First-principles data

| compound | space group | system | theory | remark | result |
|---|---|---|---|---|---|
| ZrNbNi2Si4 | P4mm, no. 99 | - | revTPSS | doubtful: it includes the strain energy of another functional's geometry | energy of formation -0.7 eV/atom |
| SnC2O4 | C2/c, no. 15 | (001) biaxial strain, ε = -0.5% | r²SCAN+rVV10 | - | longest distance from Sn to its first shell of neighbours 2.381 Å; strain normal to the (001) plane 0.322 % |
| ZrHf4Co | P4/mmm | -2.4% uniaxial strain along [001] | PBEsol | - | density of states within about 0.2 eV of the Fermi level 1.050 states/eV per atom; uniaxial stress, positive in tension -2.259 GPa |
| GeSiC | I-4m2, no. 119 | - | r2SCAN | - | density of states within about 0.2 eV of the Fermi level 0.106 states/eV per atom |